According to r2SCAN, Li substituting for Nb in amorphous Ni₆₀Nb₄₀ (mean across local environments, one per site) (remark: this method missed its lab check; a learned potential made the glass; only 2 sites gave a value; sites were chosen for an easy hop of the host's atom) has an activation energy of the vacancy hop relative to Nb's own (barrier difference less binding) of -0.47 eV.
According to r2SCAN, Hf substituting for Nb in amorphous Ni₆₀Nb₄₀ (mean across local environments, one per site) (remark: this method missed its lab check; a learned potential made the glass; only 2 sites gave a value; sites were chosen for an easy hop of the host's atom) has an activation energy of the vacancy hop relative to Nb's own (barrier difference less binding) of -0.45 eV.